{"compound": "Pd2Ge3", "space_group": "Pnma", "system": "(100)-oriented surface, 8.4 Å film", "method": "DFT (r2SCAN)", "⟨dNN⟩ [Å]": 2.483, "slab thickness between the outermost nuclei [Å]": 7.746, "separation of the closest pair of atoms [Å]": 2.430}
{"compound": "Sc7WSi16", "space_group": "P-1", "system": "close pair", "method": "DFT (r2SCAN)", "near-Fermi-level density of states (DOS, window half-width ≈ 0.4 eV) [states/eV per atom]": 0.300, "binding energy Eb of the defect pair (negative for attraction) [eV]": -0.068}
{"compound": "Bi2S2Se", "space_group": "Immm", "system": "(100)-oriented surface, 12.2 Å film", "method": "HISS", "remark": "doubtful: it includes the strain energy of another functional's geometry", "E_surf [J m-2]": 0.17}
{"compound": "Ga3Cu2La", "space_group": "P6/mmm", "system": "neutral copper self-interstitial, 36-atom cell, from the pure elements", "method": "PET-MAD-S 1.6 (machine-learned potential)", "formation energy E_f [eV]": 1.88}
{"compound": "In2Rh3Ti", "space_group": "P4/mmm", "system": "hafnium replacing titanium, 1 in 4", "method": "DFT (r2SCAN)", "a-axis lattice constant [Å]": 3.124, "unit-cell edge length c [Å]": 9.974, "average distance from the dopant site to its 8 nearest neighbors [Å]": 2.691, "ΔV/V (per-atom volumes) [%]": 1.293}
{"compound": "Ti2NbSr3O9", "space_group": "P-3m1", "system": "chlorine replacing oxygen (next to 2 Ti), 1 in 27", "method": "DFT (r2SCAN)", "near-Fermi-level density of states (DOS, window half-width ≈ 0.4 eV) [states/eV per atom]": 0.219}
{"compound": "RhZr2Mg", "space_group": "P4mm", "method": "DFT-PBEsol", "near-Fermi-level density of states (DOS, window half-width ≈ 0.4 eV) [states/eV per atom]": 0.581}
{"compound": "Zn2ScGe", "space_group": "P4/mmm", "method": "hybrid DFT (HSE06)", "near-Fermi-level density of states (DOS, window half-width ≈ 0.4 eV) [states/eV per atom]": 0.245}
{"compound": "CuZr2P", "space_group": "Amm2", "system": "manganese replacing copper, 1 in 7", "method": "DFT (r2SCAN)", "ΔE_sub [eV]": 0.74}
{"compound": "Al2Te5", "space_group": "C2/m", "system": "nanosheet, 3 layers", "method": "PET-OMat-S+D3(BJ) (machine-learned potential)", "energy of cleavage [J m-2]": 0.33}
{"compound": "PdNb4Ta5", "space_group": "P4/mmm", "system": "(110)-oriented surface, 9.3 Å film", "method": "optPBE-vdW", "remark": "doubtful: it includes the strain energy of another functional's geometry", "E_surf [J m-2]": 2.28}
{"compound": "AlCs2HF4", "space_group": "P4/mmm", "method": "hybrid DFT (HSE06)", "formation energy [eV atom⁻¹]": -2.72}
{"compound": "AgSc6Te2", "space_group": "P-62m", "system": "neutral silver antisite on the tellurium site, 27-atom cell, from the pure elements", "method": "OFR2", "remark": "doubtful: it includes the strain energy of another functional's geometry", "formation energy E_f [eV]": 2.78}
{"compound": "Cu2La2P3", "space_group": "P-1", "system": "neutral vacancy on the lanthanum sublattice (10-fold site), 28-atom cell", "method": "DFT (r2SCAN)", "mean radial displacement of the defect's first coordination shell (positive outward) [Å]": 0.019, "largest displacement of a host atom [Å]": 0.214}
{"compound": "AgNi3La2Si4", "space_group": "P-4m2", "system": "neutral silver antisite on the lanthanum site, 30-atom cell, from the pure elements", "method": "DFT (r2SCAN)", "formation energy E_f [eV]": 4.20}
{"compound": "TaPt2SSe5", "space_group": "P3m1", "method": "r2SCAN+SOC", "near-Fermi-level density of states (DOS, window half-width ≈ 0.4 eV) [states/eV per atom]": 0.242}
{"compound": "Ag4Au5", "space_group": "I4/mmm", "system": "gallium replacing gold (next to 4 Ag and 8 Au), 1 in 15", "method": "DFT (LDA)", "remark": "doubtful", "near-Fermi-level density of states (DOS, window half-width ≈ 0.4 eV) [states/eV per atom]": 0.311}
{"compound": "Pt2Co3Fe5", "space_group": "P4/mmm", "system": "(101)-oriented surface, 10.8 Å film", "method": "DFT-PBEsol", "E_vac − EF [eV]": 4.43}
{"compound": "PdLiKCl6", "space_group": "P312", "system": "(11-20)-oriented surface, 6.3 Å film", "method": "HLE16", "electron affinity [eV]": 7.18}
{"compound": "Au2AgGe", "space_group": "Cmcm", "method": "r2SCAN-L", "near-Fermi-level density of states (DOS, window half-width ≈ 0.4 eV) [states/eV per atom]": 0.308}
{"compound": "NiCoMnSe3", "space_group": "P21/m", "system": "nanosheet, 2 layers", "method": "r2SCAN+rVV10", "remark": "doubtful", "energy of cleavage [J m-2]": 0.43}
{"compound": "Hf3S2SeTe3", "system": "neutral selenium antisite on the tellurium site in a sheet, 36-atom cell", "method": "DFT (r2SCAN)", "ionization potential [eV]": 5.06}
{"compound": "CdMgSeTe", "space_group": "Cc", "system": "(010)-oriented surface, 8.8 Å film", "method": "TM", "ionization potential [eV]": 5.84}
{"compound": "Y5Zr3N8", "space_group": "R-3m", "system": "neutral N vacancy (next to 4 Y and 2 Zr), 32-atom cell", "method": "DFT (r2SCAN)", "near-Fermi-level density of states (DOS, window half-width ≈ 0.4 eV) [states/eV per atom]": 0.234}
{"compound": "TaZr2Se2S3Te", "space_group": "Cm", "method": "HSE06+D3(BJ)", "calculated band gap [eV]": 0.00}
{"compound": "MgCd2Sn3O6", "space_group": "P1", "system": "P substituting for O (next to 2 Cd and 2 Sn), 1 in 12", "method": "r2SCAN+D3(BJ)", "a-axis lattice constant [Å]": 5.658, "b lattice parameter [Å]": 5.280, "unit-cell edge length c [Å]": 7.680, "average distance from the dopant site to its 4 nearest neighbors [Å]": 2.629, "ΔV/V (per-atom volumes) [%]": 3.827}
{"compound": "PbCaLi2Cl6", "space_group": "R3", "system": "cadmium replacing lithium (site 2 of 2), 1 in 8", "method": "BLYP", "total magnetic moment per cell [μB]": 1, "maximum site-projected spin moment [μB]": 0.325}
{"compound": "GaFeMn6N2", "space_group": "Fm-3m", "system": "neutral gallium antisite on the iron site, 40-atom cell", "method": "DFT (r2SCAN)", "near-Fermi-level density of states (DOS, window half-width ≈ 0.4 eV) [states/eV per atom]": 0.451, "electron spin polarization in an energy window around EF [%]": -32.38, "total magnetic moment per cell [μB]": 87.26, "maximum site-projected spin moment [μB]": 3.152}
{"compound": "WHfN", "space_group": "P3m1", "system": "(11-20)-oriented surface, 4.7 Å film", "method": "HSE12s+SOC", "remark": "doubtful: it includes the strain energy of another functional's geometry", "E_surf [J m-2]": 2.36}
{"compound": "AlScGe", "space_group": "P4/nmm", "method": "DFT-PBEsol", "min. optical phonon freq. at Γ (imag. as negative) [cm-1]": 87.07}
{"compound": "MoGa5", "space_group": "C2/c", "system": "Zn substituting for Ga (10-fold site), 1 in 30", "method": "SevenNet-l3i5 (machine-learned potential)", "ΔE_sub [eV]": -0.22}
{"compound": "Al3AgTi2", "space_group": "R-3m", "system": "neutral vacancy on the aluminum sublattice, 24-atom cell", "method": "MS-PBEl", "near-Fermi-level density of states (DOS, window half-width ≈ 0.4 eV) [states/eV per atom]": 0.591, "electron spin polarization in an energy window around EF [%]": -19.44}